First-principles data

We ran SevenNet-l3i5 (machine-learned potential) on a neutral Hf vacancy in Pb2HfTiO6 (P4mm) (40-atom cell, from the pure elements) and found that its formation enthalpy is 13.14 eV.
We ran PBEsol on a neutral O vacancy (next to 3 Mg and 3 Zn) in Mg3ZnO4 (R-3m) (32-atom cell, from the pure elements) and found that its formation enthalpy is 5.34 eV.
When neutral C_N in TiHfCN (R3m, rhombohedral) (pure-element reservoirs, 28-atom supercell) is calculated with r2SCAN, the formation enthalpy is 1.81 eV.
We ran WC on neutral Ni_Ti in TiNi5 (F-43m, cubic) (24-atom supercell, Ni-rich conditions) (remark: doubtful: it includes the strain energy of another functional's geometry) and found that its formation enthalpy is 1.56 eV.
When neutral Va_C (site 5 of 6) in Ti2Ta2NbVC6 (Amm2, orthorhombic) (pure-element reservoirs, 24-atom supercell) is calculated with PET-OMat-S (machine-learned potential), the formation enthalpy is 0.41 eV.
We ran PET-OMat-S (machine-learned potential) on neutral v_Al (next to 6 Al and 6 Cu) in AlCu (P-1, triclinic) (30-atom supercell, Al-rich conditions) and found that its formation enthalpy is 0.98 eV.
When neutral Pd_i in palladium (pure-element reservoirs, 27-atom supercell) is calculated with PBEsol, the formation enthalpy is 6.63 eV.
When neutral v_P (site 4 of 4) in Ga5P4As (Cm, monoclinic) (pure-element reservoirs, 30-atom supercell) is calculated with PBE (remark: doubtful: it includes the strain energy of another functional's geometry), the formation enthalpy is 3.15 eV.
When neutral v_C (site 1 of 7) in Si8C7Ge (Pm, monoclinic) (pure-element reservoirs, 32-atom supercell) is calculated with PBE, the formation enthalpy is 2.64 eV.
We ran r2SCAN on neutral H_i in Al2CTe (R3m, rhombohedral) (pure-element reservoirs, 28-atom supercell) (remark: doubtful: it includes the strain energy of another functional's geometry) and found that its formation enthalpy is 0.15 eV.
When a neutral Ge vacancy (site 5 of 11) in PbGe11 (P3m1) (48-atom cell, Ge-rich) is calculated with TPSS (remark: doubtful: it includes the strain energy of another functional's geometry), the formation enthalpy is 1.80 eV.
When neutral v_Mo (next to 9 Al and 3 Cu) in TaMo2CuAl7 (Cm, monoclinic) (pure-element reservoirs, 33-atom supercell) is calculated with MACE-MPA-0 (machine-learned potential), the formation enthalpy is 0.78 eV.
Experimentally, Cu (Fm-3m) has a vacancy formation energy of 1.14 eV (quenching into water). When neutral v_Cu in copper (pure-element reservoirs, 27-atom supercell) is calculated with PBEsol, the formation enthalpy is 1.15 eV.
We ran PBEsol on neutral v_Te (site 1 of 3) in a sheet of Sb4SeTe5 (pure-element reservoirs, 20-atom supercell) and found that its formation enthalpy is 1.45 eV.
When neutral Te_Ga in a sheet of gallium telluride (36-atom supercell, Ga-rich conditions) is calculated with PBEsol, the formation enthalpy is 2.70 eV.
When a neutral Sb vacancy in InAlPSb (Pmm2) (32-atom cell, from the pure elements) is calculated with PET-OMat-S (machine-learned potential), the formation enthalpy is 1.82 eV.